DFT results

When V2CrFe (P4/mmm) is calculated with r2SCAN meta-GGA, the field gradient Vzz (V) is 0.53 ×10²¹ V/m², the field gradient's asymmetry (V) is 0.00, the quadrupole coupling size (V) is 0.668 MHz, the highest NQR line (V) is 0.143 MHz, the field gradient Vzz (Cr) is 1.81 ×10²¹ V/m² and the field gradient's asymmetry (Cr) is 0.00.
When KTbHgBr6 (P-31c) is calculated with r2SCAN+rVV10, the volume is 34.7 Å³ per atom.